DFT results

At the r2SCAN+rVV10 level, the reaction CaI2* → Ca vacancy + CaI2(g) at a top Ca atom (originally bonded to 7 F) on CaF$_2$ surface with (111) orientation (1.52 nm² surface cell) (remark: not checked against measurements; a state may be metastable) shows a desorption energy of the etch product of 6.14 eV. At the ωB97M-V//r2SCAN+rVV10 level, the reaction Sc(OH)2* + F* → Sc vacancy + ScF(OH)2(g) at a top Sc atom (originally bonded to 5 F) on fivefold site of ScF$_3$(100) (1.62 nm² surface cell) (remark: not checked against measurements; includes a rearrangement of the surface; the vacancy's form may be peculiar to r2SCAN+rVV10) shows a desorption energy of the etch product of 5.72 eV. According to r2SCAN+rVV10, the reaction Zn(acnac)2* → Zn vacancy + Zn(acnac)2(g) (acnac = 4-iminopent-2-en-2-olate) at a top Zn atom (originally bonded to 4 F and 1 O) on fluorinated ZnO(10$\bar{1}$0) in the wurtzite structure, 11.9×10¹⁴ F/cm² (1.34 nm² surface cell) (remark: not checked against measurements; the surface is metastable, as it has a lower form) has a desorption energy of the etch product of 3.00 eV. According to ωB97M-V//r2SCAN+rVV10, the reaction YCl3(py)2* + 3 H* (on O) → Y vacancy holding 3 H + YCl3(py)2(g) (py = pyridine) at a top Y atom (originally bonded to 5 O) on clean Y$_2$O$_3$(111) surface of the bixbyite phase (1.94 nm² surface cell) (remark: not checked against measurements; a state may be metastable) has a desorption energy of the etch product of 6.43 eV. According to rev-vdW-DF2//r2SCAN+rVV10, the reaction Al(SCH3)2* + F* → Al vacancy + AlF(SCH3)2(g) at a top Al atom (originally bonded to 3 F and 3 O) on fluorinated α-Al2O3(0001), with 10.2 F per nm² (in a rebuilt form of the surface, 1.37 nm² cell) (remark: not checked against measurements; the surface has many rebuilt forms, and lower ones may exist) has a desorption energy of the etch product of 5.02 eV. At the HSE06-D3(BJ)//r2SCAN+rVV10 level, the reaction Ba(NH3)2* + 2 F* → Ba vacancy + BaF2(NH3)2(g) at a top Ba atom (originally bonded to 7 F) on BaF2(111) (1.48 nm² cell) (remark: not checked against measurements) shows a desorption energy of the etch product of 5.40 eV. At the HSE06-D3(BJ)//r2SCAN+rVV10 level, the reaction Zn(OCH3)* + F* → ZnF(OCH3)(g) at the added Zn atom (originally bonded to 5 F) on ZnF2(110) with one added ZnF2 unit (1.65 nm² cell) (remark: not checked against measurements) shows a desorption energy of the etch product of 2.44 eV. At the ωB97M-V//r2SCAN+rVV10 level, the reaction HfH4* → Hf vacancy + HfH4(g) at a top Hf atom (originally bonded to 6 F) on HfF$_4$ in the amorphous phase (1.39 nm² surface cell) (remark: not checked against measurements; includes a rearrangement of the surface; one site of one small amorphous model) shows a desorption energy of the etch product of 3.95 eV. According to rev-vdW-DF2//r2SCAN+rVV10, the reaction In(SCH3)* + 2 F* → In vacancy + InF2(SCH3)(g) at a top In atom (originally bonded to 6 F) on InF$_3$ surface with (01$\bar{1}$2) orientation (1.17 nm² surface cell) (remark: not checked against measurements) has a desorption energy of the etch product of 4.18 eV. At the rev-vdW-DF2//r2SCAN+rVV10 level, the reaction Sr(CH3COO)* + F* → Sr vacancy + SrF(CH3COO)(g) at a top Sr atom (originally bonded to 7 F) on SrF2(111) (1.29 nm² cell) (remark: not checked against measurements) shows a desorption energy of the etch product of 5.66 eV. At the ωB97M-V//r2SCAN+rVV10 level, the reaction AlBr3* → Al vacancy + AlBr3(g) at a top Al atom (originally bonded to 5 F) on α-AlF$_3$(11$\bar{2}$0) (1.39 nm² surface cell) (remark: not checked against measurements; a state may be metastable) shows a desorption energy of the etch product of 3.14 eV. At the ωB97M-V//r2SCAN+rVV10 level, the reaction GaBr2* + F* → GaFBr2(g) at the added Ga atom (originally bonded to 6 F) on GaF$_3$ (01$\bar{1}$2) with one GaF$_3$ unit added (2.01 nm² surface cell) (remark: not checked against measurements; a state may be metastable) shows a desorption energy of the etch product of 2.49 eV.